{"formula": "Ge3Si3N8", "sg": "P-6", "case": "C substituting for N (next to 1 Ge and 2 Si), 1 in 24", "xc": "r²SCAN", "calculated largest spacing between adjacent energy levels near the Fermi level [eV]": 2.079, "calculated HOMO-LUMO energy gap ΔE_HL [eV]": 1.425}